{"compound": "CrGeTi", "space_group": "P-62m", "method": "r²SCAN", "4p orbital population per Ge atom (occupied states)": 3.2, "occupied Ge 4p band centre relative to E_F [eV]": -3.33}
{"compound": "Cu2GaY3", "space_group": "P-3m1", "method": "r²SCAN", "4d orbital population per Y atom (occupied states)": 2.2, "occupied Y 4d band centre relative to E_F [eV]": -2.08, "3d orbital population per Cu atom (occupied states)": 9.7, "occupied Cu 3d band centre relative to E_F [eV]": -3.12, "4s orbital population per Ga atom (occupied states)": 1.2, "occupied Ga 4s band centre relative to E_F [eV]": -6.46}
{"compound": "AuSn2Sb", "space_group": "R3m", "method": "r2SCAN+rVV10", "5d orbital population per Au atom (occupied states)": 9.6, "occupied Au 5d band centre relative to E_F [eV]": -4.92, "5s orbital population per Sn atom (occupied states)": 1.7, "occupied Sn 5s band centre relative to E_F [eV]": -6.86, "5p orbital population per Sn atom (occupied states)": 2.4, "occupied Sn 5p band centre relative to E_F [eV]": -3.45}
{"compound": "Al5Ce2Ga", "space_group": "Amm2", "method": "r²SCAN", "5d orbital population per Ce atom (occupied states)": 2.6, "occupied Ce 5d band centre relative to E_F [eV]": -1.97, "4f orbital population per Ce atom (occupied states)": 1.1, "occupied Ce 4f band centre relative to E_F [eV]": -0.26, "4s orbital population per Ga atom (occupied states)": 1.1, "occupied Ga 4s band centre relative to E_F [eV]": -6.01}